Computed values

Task: estimate the r2SCAN result for MnZnNaI$_{5}$ (space group R3).
Answer: density 3.24 g/cm³, energy above competing phases 116 meV/atom and cohesive energy 2.34 eV/atom

Task: estimate the PBE result for Os$_{3}$Zr$_{4}$Cl$_{2}$ (space group P-4m2).
Answer: density 8.81 g/cm³, cohesive energy 6.74 eV/atom and states at Fermi level 0.29 per eV per atom

Q: What does PBEsol give for Ti$_{2}$Sc$_{2}$B$_{5}$C (space group P-3m1)?
A: The density is 4.13 g/cm³ and the states at Fermi level is 0.32 per eV per atom.

Q: What does r2SCAN give for OsCo$_{3}$Lu$_{2}$Si$_{4}$ (space group P-4m2)?
A: The density is 9.40 g/cm³, the energy above competing phases is 9 meV/atom, the cohesive energy is 5.70 eV/atom and the states at Fermi level is 0.37 per eV per atom.

Task: estimate the r2SCAN result for UNCl (space group P4/nmm).
Answer: density 8.77 g/cm³, energy above competing phases -74 meV/atom and cohesive energy 5.88 eV/atom

Q: What does r2SCAN+rVV10 give for 1T-tantalum diselenide (space group P-3m1)?
A: The density is 8.48 g/cm³, the cohesive energy is 5.49 eV/atom and the states at Fermi level is 0.53 per eV per atom.
Experimentally, it has a density of 8.569 g/cm³ (1T).

Q: What does PBE give for CsZn2AlTe4 (space group P2)?
A: The density is 4.06 g/cm³, the energy above competing phases is 32 meV/atom and the cohesive energy is 2.61 eV/atom.

Q: What does r2SCAN give for Fe$_{2}$YGe$_{3}$ (space group Cmmm)?
A: The density is 7.03 g/cm³, the energy above competing phases is 273 meV/atom, the cohesive energy is 4.30 eV/atom and the states at Fermi level is 0.36 per eV per atom.

Q: What does r2SCAN give for RbGeO$_{5}$P (space group Pna2$_{1}$)?
A: The density is 4.32 g/cm³, the energy above competing phases is -4 meV/atom and the cohesive energy is 4.99 eV/atom.

Task: estimate the r2SCAN result for AgCsF$_{3}$ (space group Pm-3m).
Answer: density 5.73 g/cm³, energy above competing phases 9 meV/atom, cohesive energy 3.31 eV/atom and states at Fermi level 0.29 per eV per atom

Task: estimate the r2SCAN+U result for ScMn$_{2}$NaO$_{4}$ (space group Cmmm).
Answer: density 4.48 g/cm³

Q: What does r2SCAN+U+rVV10 give for CrMn$_{2}$Cl$_{6}$ (space group Pnnm)?
A: The density is 3.13 g/cm³ and the energy above competing phases is 20 meV/atom.

Q: What does PBE give for Rb2BaCl4 (space group I-42d)?
A: The density is 3.27 g/cm³, the energy above competing phases is 27 meV/atom and the cohesive energy is 3.54 eV/atom.

Task: estimate the r2SCAN+U result for BaMn2AcO6 (space group Fm-3m).
Answer: density 7.72 g/cm³, energy above competing phases 16 meV/atom and states at Fermi level 0.09 per eV per atom

Task: estimate the r2SCAN+rVV10 result for CaFeGe (space group P4/nmm).
Answer: density 4.71 g/cm³, energy above competing phases 108 meV/atom, cohesive energy 4.14 eV/atom and states at Fermi level 0.02 per eV per atom

Q: What does r2SCAN give for rubidium tetrafluoroaurate (RbAuF$_{4}$) (space group I4/mcm)?
A: The density is 5.23 g/cm³, the energy above competing phases is -100 meV/atom and the cohesive energy is 3.24 eV/atom.
In experiments on it, the density is 5.25 g/cm³ (KBrF4 type, powder, X-ray density).

Task: estimate the PBE result for sodium perchlorate (NaClO$_{4}$) (space group C222$_{1}$).
Answer: density 2.20 g/cm³ and cohesive energy 3.04 eV/atom
As measured, NaClO4 (Cmcm) has a cohesive energy of 2.818 eV per atom. As measured, NaClO4 (orthorhombic, Cmcm) has a density of 2.499 g/cm³ (293 K).

Q: What does r2SCAN+rVV10 give for NbTlO$_{4}$ (space group C2/c)?
A: The density is 8.17 g/cm³, the energy above competing phases is 45 meV/atom and the cohesive energy is 5.47 eV/atom.

Task: estimate the r2SCAN result for AlCuTi$_{2}$B$_{6}$ (space group Pmmm) (no spin).
Answer: density 4.68 g/cm³, cohesive energy 5.99 eV/atom and states at Fermi level 0.228 per eV per atom

Task: estimate the r2SCAN+rVV10 result for PbCaTe$_{2}$ (space group P4/mmm).
Answer: density 6.28 g/cm³, energy above competing phases 8 meV/atom and cohesive energy 3.78 eV/atom

Q: What does r2SCAN give for TlP$_{6}$Cl (space group P1)?
A: The density is 3.58 g/cm³, the energy above competing phases is 41 meV/atom and the cohesive energy is 3.21 eV/atom.

Task: estimate the r2SCAN+U result for CrMnLi$_{4}$O$_{6}$ (space group C2).
Answer: density 3.85 g/cm³ and energy above competing phases 14 meV/atom

Q: What does r2SCAN+rVV10 give for selenium dioxide (SeO$_{2}$) (space group Ama2)?
A: The density is 4.42 g/cm³, the energy above competing phases is 7 meV/atom and the cohesive energy is 3.55 eV/atom.
In the lab, SeO2 (selenolite, tetragonal, P42/mbc) shows a density of 4.161 g/cm³ (299 K, X-ray diffraction).

Q: What does r2SCAN give for SnAgF$_{8}$ (space group C2/m)?
A: The density is 4.59 g/cm³ and the cohesive energy is 3.04 eV/atom.

Q: What does r2SCAN give for CaAlB3O7 (space group Cmme)?
A: The density is 3.45 g/cm³, the energy above competing phases is -5 meV/atom and the cohesive energy is 6.63 eV/atom.
In experiments on it, the density is 3.44 g/cm³ (johachidolite, calculated from X-ray cell).

Q: What does r2SCAN give for W7In (space group P4/mmm) (no spin)?
A: The density is 17.73 g/cm³, the cohesive energy is 7.00 eV/atom and the states at Fermi level is 0.577 per eV per atom.

Task: estimate the r2SCAN result for SnP7 (space group R-3).
Answer: density 2.60 g/cm³ and cohesive energy 3.34 eV/atom

Q: What does r2SCAN give for VLiCs$_{2}$S$_{4}$ (space group Fddd)?
A: The density is 3.05 g/cm³, the energy above competing phases is 21 meV/atom and the cohesive energy is 3.83 eV/atom.

Q: What does r2SCAN+U give for V$_{3}$CrO$_{6}$ (space group R3)?
A: The density is 4.97 g/cm³ and the energy above competing phases is 3 meV/atom.

Q: What does r2SCAN give for HfOs2 (space group P63/mmc)?
A: The density is 18.74 g/cm³, the cohesive energy is 7.96 eV/atom and the states at Fermi level is 0.85 per eV per atom.

Task: estimate the r2SCAN+rVV10 result for Rb4BaAs2 (space group Pnma).
Answer: density 3.53 g/cm³, energy above competing phases 37 meV/atom and cohesive energy 2.30 eV/atom

Task: estimate the r2SCAN result for CrSi$_{2}$P$_{2}$Br$_{2}$ (space group Cm).
Answer: density 3.31 g/cm³, energy above competing phases 56 meV/atom and cohesive energy 3.68 eV/atom